DFT results

Ga4SnGe3Se4 in Cm by r2SCAN+D3(BJ) (remark: doubtful: it includes the strain energy of another functional's geometry) -> excess enthalpy over a mechanical mixture of R-3m GaGeSe and R-3m GaSnSe 1.961 meV per atom
Sn3Ga4GeSe4 in Cm by r2SCAN+D3(BJ) (remark: doubtful: it includes the strain energy of another functional's geometry) -> excess enthalpy over a mechanical mixture of R-3m GaGeSe and R-3m GaSnSe 4.982 meV per atom